Calculated properties

Crystal, Symmetry, System, Method, Remark, Result
near-interface hydrogen interstitial in HfO2/SiO2/strained Si0.75Ge0.25(001) (lattice-matched in plane to Si), -, "6.6 Å from interface 4 on the Si0.75Ge0.25 side, bottom Si0.75Ge0.25(001) surface in contact with SiO2, bound to 2 Si in the +1 charge state and 1 Si in the -1 state", DFT-HSE06, one site in one model, "M_tot (spin) for charge state +1 0.00 μB; minimum bond length at the H atom (H–Si bond), charge state +1 1.594 Å; intrinsic atomic orbital charge, H atom, q = +1 -0.13 e"
dissociation of adsorbed Rh(CH2CHCH2)(CO)2 into adsorbed Rh(CH2CHCH)(CO)2 and H on the Al/Rh-terminated RhAl(110) surface, -, -, rev-vdW-DF2, this method missed its lab check, activation energy from the adsorbed reactant 1.09 eV; apparent activation energy relative to the gas-phase reactant -1.87 eV
one Ga atom dissolved in the fluorosilicate dielectric (SiOF) with 7% F, -, "in charge state +3, EF = (E_VBM + E_CBM)/2, averaged over the most favourable site per cell", HSE06 on r²SCAN geometries, not checked against measurements; the glass is a bond-switching model, solution energy relative to a free Ga atom 4.14 eV
"Ta(NMe2)5 adsorbed on Mo(110), with half a layer of O in threefold hollows (2×1)", -, "molecular adsorption, coverage 0.89 nm⁻²", r²SCAN+rVV10, "not checked against measurements; at best metastable, as a reacted form is lower in r2SCAN+rVV10", "E_slab+ads − E_slab − E_ads,free -1.45 eV"
gas-phase EI fragmentation GeCl(OH)2 + e⁻ → [Ge(OH)2]⁺ + Cl + 2e⁻, -, -, CCSD(T)//ωB97X-D3(BJ), not checked against measurements, thermochemical threshold at 0 K 11.56 eV
alpha-GeSe, Pnma, interstitial Ni, r²SCAN+rVV10 with HSE06 band edges, a lower state may be missing; a further charge may be stable, minimum stable charge q_min 0.00 e
"Si(100)-(2×1), with one Cl on each dimer atom", -, "reaction MoO2Cl2 → MoO2Cl2(Cl)* (in which the surface's Si-Cl bond parts, with what it took from the surface in brackets), 1.18 nm² cell, gas at 10 Pa", transition-state theory on r²SCAN+rVV10, this method missed its lab check on sticking probabilities, "Arrhenius activation energy Ea with the adsorbed state as initial state, T = 250 °C 0.43 eV; log10 A (s⁻¹), reaction from the adsorbed state, 250 °C 10.9; log10 of the rate constant from the adsorbed state in s⁻¹ at 250 °C 6.7; log10 of the back-reaction rate constant in s⁻¹ at 250 °C 6.5; log10 of the gross forward rate per site in s⁻¹ at 250 °C, not corrected for the reverse reaction -3.4"
gaseous MoFCl2, -, name: dichlorofluoromolybdenum, ωB97M-V//ωB97X-D3(BJ), -, contribution of molybdenum 4d atomic orbitals to the molecular orbital that loses an electron on vertical ionization 76 %; contribution of fluorine 2p atomic orbitals to the molecular orbital that loses an electron on vertical ionization 11 %; contribution of chlorine 3p atomic orbitals to the molecular orbital that loses an electron on vertical ionization 10 %; rms radius of the orbital vacated by ionization without geometry relaxation 1.4 Å
CH3C(CH2)NH2 adsorbed on Al-terminated θ-CuAl2(001), -, -, r²SCAN+rVV10//rev-vdW-DF2, the same calculation in rev-vdW-DF2 missed its lab check, "chemisorption or physisorption energy (negative if bound) -2.10 eV; formation energy relative to CH4(g), NH3(g) and H2(g) 1.55 eV"
splitting of the Ge-H bond of the SiGe model compound Ge(SiH3)2F-H by the F⁻ anion in water, -, "associative pathway, 3 additional explicit waters, etchant concentration 1 mol/L", B3LYP-D4/C-PCM, this method missed its lab check; ωB97M-V's barriers for Ge and SiGe are far above those from measured etch rates, Gibbs free energy at 25 °C of the upper point relative to the lower point (points taken from the ωB97M-V barrier) 153.5 kJ mol⁻¹
the reaction MoI4(g) + 3 SiH3CH3(g) → MoSi2(s) + SiI4(g) + 9/2 H2(g) + 3 CH3(g), -, -, r²SCAN+rVV10//rev-vdW-DF2, "this method missed its lab check, putting depositions too far uphill", "ΔE_rxn (electronic) 3.02 eV; ΔrG at 200 °C, pi = 1 bar for every gas 0.20 eV; ΔrG at 300 °C, pi = 1 bar for every gas -0.29 eV; ΔrG at 400 °C, pi = 1 bar for every gas -0.79 eV"
bare TiN(100) surface, -, "bis(cyclopentadienyl)dihydridomolybdenum adsorbed on a full inhibitor layer of butanethiol (bound by BuSH → C4H9S* + ½ H2; 5.6 per nm²), less one molecule per cell,, lateral cell area: 1.78 nm²", transition-state theory on r²SCAN+rVV10, not checked against measurements; the reference layer relaxed to a lower form; with estimated vibrations, log10 of the rate coefficient for molecular desorption in s⁻¹ at 150 °C 12.3